Simulation summary

| Compound | Space group | System | Theory | Remark | ³¹P Fermi contact hyperfine constant [MHz] | Dipolar ³¹P hyperfine coupling T (A∥ = A$_{iso}$ + 2T) [MHz] |
|---|---|---|---|---|---|---|
| In1 P1 | - | gold incorporated on the indium sublattice (Au$_\text{In}$), charge +1, spin 3/2, about Td symmetry, nucleus: P with 4 In at 2.56 Å, 10.54 Å from the atom with the most spin, mean of 12 alike | HSE06 | the ground state is unsure; the isotropic part lacks core polarization | 2.05 | 0.90 |
| tetragonal Hf1 O4 Si1 | I4$_1$/amd, #141 | vacancy–phosphorus defect pair (V$_\text{Hf}$–P$_\text{Si}$), charge 0, spin 1/2, about C1 symmetry, nucleus: P with 4 O at 1.50 to 1.56 Å, part of the defect, 4.4 Å from the atom with the most spin | r2SCAN on HSE06 geometries | this charge is never the stable one; the isotropic part lacks core polarization | -0.70 | 0.32 |
| Ga1 P1 | - | zinc–cadmium defect pair (Zn$_\text{Ga}$–Cd$_\text{Ga}$), charge -1, spin 1/2, about Cs symmetry, nucleus: P with 3 Ga at 2.33 to 2.35 Å and 1 Cd at 2.51 Å, 4.07 Å from the atom with the most spin | HSE06 | the isotropic part lacks core polarization | 43.3 | 34.6 |